Task: estimate the r2SCAN+rVV10 shifted to the HSE06 gap result for Yb2(C3H2O6)3·6H2O in R32.
Answer: E$_{onset}$ (direct absorption, α = 1/μm) 4.29 eV, calculated absorption onset relative to the band gap 0.07 eV, E$_{onset}$ (direct absorption, α = 10/μm) 8.26 eV, direct absorption coefficient at 589 nm 0.00 per μm and theoretical maximum power conversion efficiency of a 0.5 μm thick solar cell from direct absorption 0.0 %

Q: What does r2SCAN shifted to the HSE06 gap give for Dy3O4Br in Cmcm (remark: 4f levels left out)?
A: The E$_{onset}$ (direct absorption, α = 1/μm) is 6.00 eV, the calculated absorption onset relative to the band gap is 0.33 eV, the E$_{onset}$ (direct absorption, α = 10/μm) is 6.58 eV, the direct absorption coefficient at 589 nm is 0.00 per μm and the theoretical maximum power conversion efficiency of a 0.5 μm thick solar cell from direct absorption is 0.0 %.

Q: What does r2SCAN shifted to the HSE06 gap give for Mg$_{2}$LaH$_{7}$ in P4$_{1}$2$_{1}$2?
A: The E$_{onset}$ (direct absorption, α = 1/μm) is 3.80 eV, the calculated absorption onset relative to the band gap is 0.36 eV, the E$_{onset}$ (direct absorption, α = 10/μm) is 3.95 eV, the direct absorption coefficient at 589 nm is 0.00 per μm and the theoretical maximum power conversion efficiency of a 0.5 μm thick solar cell from direct absorption is 0.3 %.

Q: What does r2SCAN+rVV10 shifted to the HSE06 gap give for Cs2GeCl5F in I4mm?
A: The E$_{onset}$ (direct absorption, α = 1/μm) is 4.40 eV, the calculated absorption onset relative to the band gap is 0.53 eV, the E$_{onset}$ (direct absorption, α = 10/μm) is 5.00 eV, the direct absorption coefficient at 589 nm is 0.00 per μm and the theoretical maximum power conversion efficiency of a 0.5 μm thick solar cell from direct absorption is 0.0 %.

Q: What does r2SCAN+U shifted to the HSE06 gap give for MgFe$_{3}$O$_{13}$P$_{3}$ in P2$_{1}$/m?
A: The E$_{onset}$ (direct absorption, α = 1/μm) is 3.62 eV, the calculated absorption onset relative to the band gap is 0.35 eV, the E$_{onset}$ (direct absorption, α = 10/μm) is 3.95 eV, the direct absorption coefficient at 589 nm is 0.00 per μm and the theoretical maximum power conversion efficiency of a 0.5 μm thick solar cell from direct absorption is 0.8 %.

Task: estimate the r2SCAN shifted to the HSE06 gap result for NbNaAs$_{2}$O$_{7}$ in P1.
Answer: E$_{onset}$ (direct absorption, α = 1/μm) 4.50 eV, calculated absorption onset relative to the band gap 0.12 eV, E$_{onset}$ (direct absorption, α = 10/μm) 4.52 eV, direct absorption coefficient at 589 nm 0.00 per μm and theoretical maximum power conversion efficiency of a 0.5 μm thick solar cell from direct absorption 0.0 %

Q: What does r2SCAN+U shifted to the HSE06 gap give for MnSbO$_{4}$ in Cmmm?
A: The E$_{onset}$ (direct absorption, α = 1/μm) is 3.50 eV, the calculated absorption onset relative to the band gap is 0.08 eV, the E$_{onset}$ (direct absorption, α = 10/μm) is 4.91 eV, the direct absorption coefficient at 589 nm is 0.00 per μm and the theoretical maximum power conversion efficiency of a 0.5 μm thick solar cell from direct absorption is 1.2 %.

Task: estimate the r2SCAN+U shifted to the HSE06 gap result for CoAlF5 in C2/m, monoclinic.
Answer: E$_{onset}$ (direct absorption, α = 1/μm) 6.28 eV, calculated absorption onset relative to the band gap 1.11 eV, E$_{onset}$ (direct absorption, α = 10/μm) 7.77 eV, direct absorption coefficient at 589 nm 0.00 per μm and theoretical maximum power conversion efficiency of a 0.5 μm thick solar cell from direct absorption 0.0 %